{"formula": "Pd3Pt4Si8Ti", "sg": "Pm, No. 6", "case": "neutral silicon-on-platinum antisite (site 4 of 4), 32-atom supercell, referenced to the pure elements", "xc": "PET-OMat-S (machine-learned potential)", "E_form [eV]": 2.61}
{"formula": "Sb2SnZr5", "sg": "C2/c, No. 15", "case": "neutral hydrogen in an interstitial position, 32-atom supercell, referenced to the pure elements", "xc": "DFT-HSE06", "remark": "doubtful: it includes the strain energy of another functional's geometry", "E_form [eV]": -0.12}
{"formula": "GeRhY", "sg": "Pnma, No. 62", "case": "neutral germanium vacancy, 24-atom supercell, referenced to the pure elements", "xc": "SOGGA11", "remark": "doubtful: it includes the strain energy of another functional's geometry", "E_form [eV]": 2.73}
{"formula": "La3ScY12", "sg": "P4/mmm, No. 123", "case": "neutral lanthanum vacancy (site 2 of 2), 32-atom supercell, referenced to the pure elements", "xc": "DFT-r2SCAN", "E_form [eV]": 1.94}
{"formula": "AlAs4In6Sb3", "sg": "R3m, No. 160", "case": "neutral antimony vacancy (next to 1 Al and 3 In), 42-atom supercell, referenced to the pure elements", "xc": "r²SCAN+D3(BJ)-ATM", "remark": "doubtful: it includes the strain energy of another functional's geometry", "E_form [eV]": 2.46}
{"formula": "AsGa4N3", "sg": "Pmn21, No. 31", "case": "neutral gallium vacancy (site 1 of 4), 32-atom supercell, referenced to the pure elements", "xc": "DFT (LDA)", "remark": "doubtful: it includes the strain energy of another functional's geometry", "E_form [eV]": 4.73}
{"formula": "Au2RuZr", "sg": "P4/mmm, No. 123", "case": "neutral nitrogen in an interstitial position, 32-atom supercell, referenced to the pure elements", "xc": "DFT-r2SCAN", "E_form [eV]": 1.02}
{"formula": "Cr2FeNRh", "sg": "P4/mmm, No. 123", "case": "neutral iron vacancy, 30-atom supercell, referenced to the pure elements", "xc": "BEEF-vdW", "remark": "doubtful: it includes the strain energy of another functional's geometry", "E_form [eV]": 0.33}
{"formula": "Ag4Au7Pd", "sg": "P-1, No. 2", "case": "neutral gold vacancy (site 3 of 4), 24-atom supercell, referenced to the pure elements", "xc": "r²SCAN+D3(BJ)-ATM", "remark": "doubtful: it includes the strain energy of another functional's geometry", "E_form [eV]": 0.99}
{"formula": "sodium sulfite", "sg": "P-3, No. 147", "case": "neutral oxygen vacancy, 36-atom supercell, referenced to the pure elements", "xc": "DFT (LDA)", "remark": "doubtful: it includes the strain energy of another functional's geometry", "E_form [eV]": 4.32}
{"formula": "AgGa2La2", "sg": "C2/m, No. 12", "case": "neutral gallium-on-silver antisite, 30-atom supercell, referenced to the pure elements", "xc": "DFT-HSE06", "remark": "doubtful: it includes the strain energy of another functional's geometry", "E_form [eV]": -0.81}
{"formula": "BeMgTe4Zn2", "sg": "P3m1, No. 156", "case": "neutral beryllium-on-zinc antisite (site 1 of 2), 32-atom supercell, referenced to the pure elements", "xc": "DFT-r2SCAN", "E_form [eV]": 0.33}
{"formula": "Al2PAs", "sg": "C2", "case": "neutral Al vacancy (next to 2 As and 2 P), 36-atom cell, from the pure elements", "xc": "DFT-r2SCAN", "remark": "doubtful: the cell, or its vacuum, may be too small for this result", "E_form [eV]": 4.42}
{"formula": "GeSiSn", "sg": "I-4m2, No. 119", "case": "neutral germanium vacancy, 30-atom supercell, referenced to the pure elements", "xc": "GAM", "remark": "doubtful: it includes the strain energy of another functional's geometry", "E_form [eV]": 2.07}
{"formula": "MnZnSnSe4", "sg": "Imma", "case": "neutral Se interstitial, 28-atom cell, from the pure elements", "xc": "DFT-r2SCAN", "E_form [eV]": 1.97}
{"formula": "KRbSe5", "sg": "Cm, No. 8", "case": "neutral selenium vacancy (4-fold site), 28-atom supercell, referenced to the pure elements", "xc": "vdW-DF-cx", "remark": "doubtful: it includes the strain energy of another functional's geometry", "E_form [eV]": 1.25}